At the r2SCAN shifted to the HSE06 gap + spin-orbit coupling level, K3I2Br in P-3m1, no. 164 shows an energy at which direct absorption first reaches 1 per micrometre of 4.75 eV, a computed E_onset − Eg of 0.12 eV, an energy at which direct absorption first reaches 10 per micrometre of 5.92 eV, an α_dir(589 nm) of 0.00 per μm and an ideal solar conversion efficiency of a 0.5 micron thick PV cell without phonon-assisted absorption of 0.0 %.
At the r2SCAN shifted to the HSE06 gap level, Ho3(SeO3)4F in P63mc, no. 186 (remark: 4f levels left out) shows an energy at which direct absorption first reaches 1 per micrometre of 5.83 eV, a computed E_onset − Eg of 0.39 eV, an energy at which direct absorption first reaches 10 per micrometre of 5.98 eV, an α_dir(589 nm) of 0.00 per μm and an ideal solar conversion efficiency of a 0.5 micron thick PV cell without phonon-assisted absorption of 0.0 %.
At the r2SCAN+rVV10 shifted to the HSE06 gap level, C7H15NO5 in P21 shows an energy at which direct absorption first reaches 1 per micrometre of 6.98 eV, a computed E_onset − Eg of 0.27 eV, an energy at which direct absorption first reaches 10 per micrometre of 7.81 eV, an α_dir(589 nm) of 0.00 per μm and an ideal solar conversion efficiency of a 0.5 micron thick PV cell without phonon-assisted absorption of 0.0 %.
At the r2SCAN+rVV10 shifted to the HSE06 gap level, CsLiTiCl6 in P312 shows an energy at which direct absorption first reaches 1 per micrometre of 3.69 eV, a computed E_onset − Eg of 0.02 eV, an energy at which direct absorption first reaches 10 per micrometre of 3.77 eV, an α_dir(589 nm) of 0.00 per μm and an ideal solar conversion efficiency of a 0.5 micron thick PV cell without phonon-assisted absorption of 0.6 %.
According to r2SCAN shifted to the HSE06 gap, Mg2TaN3 in Cmc21 has an energy at which direct absorption first reaches 1 per micrometre of 4.75 eV, a computed E_onset − Eg of 0.58 eV, an energy at which direct absorption first reaches 10 per micrometre of 5.13 eV, an α_dir(589 nm) of 0.00 per μm and an ideal solar conversion efficiency of a 0.5 micron thick PV cell without phonon-assisted absorption of 0.0 %.
At the r2SCAN+rVV10 shifted to the HSE06 gap level, Li6I5Br in C2/m, no. 12 shows an energy at which direct absorption first reaches 1 per micrometre of 5.41 eV, a computed E_onset − Eg of 0.27 eV, an energy at which direct absorption first reaches 10 per micrometre of 5.85 eV, an α_dir(589 nm) of 0.00 per μm and an ideal solar conversion efficiency of a 0.5 micron thick PV cell without phonon-assisted absorption of 0.0 %.
According to r2SCAN+U shifted to the HSE06 gap, NaBaCr2F9 in P21/c, no. 14 has an energy at which direct absorption first reaches 1 per micrometre of 5.67 eV, a computed E_onset − Eg of 0.10 eV, an energy at which direct absorption first reaches 10 per micrometre of 8.33 eV, an α_dir(589 nm) of 0.00 per μm and an ideal solar conversion efficiency of a 0.5 micron thick PV cell without phonon-assisted absorption of 0.0 %.
According to r2SCAN+U shifted to the HSE06 gap, KSrCrF6 in P-31c, no. 163 has an energy at which direct absorption first reaches 1 per micrometre of 6.12 eV, a computed E_onset − Eg of 0.09 eV, an energy at which direct absorption first reaches 10 per micrometre of 8.74 eV, an α_dir(589 nm) of 0.00 per μm and an ideal solar conversion efficiency of a 0.5 micron thick PV cell without phonon-assisted absorption of 0.0 %.
According to r2SCAN+U shifted to the HSE06 gap, Ba3MnTi2O8 in P-3m1 has an energy at which direct absorption first reaches 1 per micrometre of 4.89 eV, a computed E_onset − Eg of 0.44 eV, an energy at which direct absorption first reaches 10 per micrometre of 4.96 eV, an α_dir(589 nm) of 0.00 per μm and an ideal solar conversion efficiency of a 0.5 micron thick PV cell without phonon-assisted absorption of 0.0 %.
At the r2SCAN shifted to the HSE06 gap level, Mg3(PO4)2 in P-1 shows an energy at which direct absorption first reaches 1 per micrometre of 7.73 eV, a computed E_onset − Eg of 0.67 eV, an energy at which direct absorption first reaches 10 per micrometre of 8.73 eV, an α_dir(589 nm) of 0.00 per μm and an ideal solar conversion efficiency of a 0.5 micron thick PV cell without phonon-assisted absorption of 0.0 %.
At the r2SCAN+rVV10 shifted to the HSE06 gap level, Ba2ErCl7 in P21/c, no. 14 (remark: 4f levels left out) shows an energy at which direct absorption first reaches 1 per micrometre of 6.39 eV, a computed E_onset − Eg of 0.07 eV, an energy at which direct absorption first reaches 10 per micrometre of 6.76 eV, an α_dir(589 nm) of 0.00 per μm and an ideal solar conversion efficiency of a 0.5 micron thick PV cell without phonon-assisted absorption of 0.0 %.
At the r2SCAN shifted to the HSE06 gap level, Y2SnF8 in C2/m, no. 12 shows an energy at which direct absorption first reaches 1 per micrometre of 6.14 eV, a computed E_onset − Eg of 0.03 eV, an energy at which direct absorption first reaches 10 per micrometre of 6.30 eV, an α_dir(589 nm) of 0.00 per μm and an ideal solar conversion efficiency of a 0.5 micron thick PV cell without phonon-assisted absorption of 0.0 %.